With HSE06 hybrid DFT, we obtain for La6Sc3PdIr11Sb9 [C222] a DOS near EF (about ±0.4 eV) of 0.421 states/eV per atom.